At the HSE06 level, a niobium-for-aluminum substitution in cubic Al3InP4 (P-43m) (chemically ordered alloy) shows a distance from the Nb atom to its nearest neighbour, P (charge +2) of 2.40 Å, a displacement of the Nb atom from the lattice site (charge +2) of 0.02 Å, a distance from the Nb atom to its nearest neighbour, P (charge +1) of 2.43 Å, a displacement of the Nb atom from the lattice site (charge +1) of 0.01 Å, a distance from the Nb atom to its nearest neighbour, P (charge 0) of 2.46 Å and a displacement of the Nb atom from the lattice site (charge 0) of 0.01 Å.